{"compound": "ZrVPt2Si2", "space_group": "No. 31", "system": "spins alternating (001) planes", "method": "GGA-PBE", "DOS near E_F (about ±0.4 eV) [states/eV per atom]": 0.525, "largest single-site spin moment (m_max) [μ_B]": 1.193, "energy relative to the solution obtained from ferromagnetic initial spins [meV per V atom]": 12.81}
{"compound": "Cd2ZnSSe2", "space_group": "I-4m2", "method": "r²SCAN", "elastic tensor component C13 [GPa]": 51.17, "elastic tensor component C33 [GPa]": 76.51, "elastic tensor component C44 [GPa]": 27.76, "polycrystalline Poisson's ratio ν (Hill average)": 0.349, "longitudinal sound velocity v_l (polycrystalline) [km/s]": 4.043, "transverse wave speed c_T in a polycrystalline solid [km/s]": 1.949}
{"compound": "TiNbC2", "space_group": "No. 123", "method": "r²SCAN", "elastic tensor component C13 [GPa]": 119.5, "elastic tensor component C33 [GPa]": 644.0, "elastic tensor component C44 [GPa]": 201.2, "polycrystalline Poisson's ratio ν (Hill average)": 0.198, "longitudinal sound velocity v_l (polycrystalline) [km/s]": 9.556, "transverse wave speed c_T in a polycrystalline solid [km/s]": 5.862}
{"compound": "Si2CGe", "space_group": "Cm", "system": "-1% biaxial strain in the (001) plane", "method": "r²SCAN", "DOS near E_F (about ±0.2 eV) [states/eV per atom]": 0.330}
{"compound": "HfWO5", "space_group": "No. 26", "method": "PW91", "calculated minimum direct band gap [eV]": 2.562}
{"compound": "rutile tungsten(IV) oxide", "method": "GGA-PBEsol", "DOS near E_F (about ±0.2 eV) [states/eV per atom]": 0.248}
{"compound": "Fe2CoNi", "space_group": "No. 10", "system": "+2% uniaxial strain along [010]", "method": "LDA", "magnetization M [μB per atom]": 1.92}
{"compound": "YIn2N3", "space_group": "No. 164", "method": "GGA-PBE", "remark": "without LO-TO splitting", "maximum zone-center phonon frequency (no LO-TO splitting) [cm-1]": 546}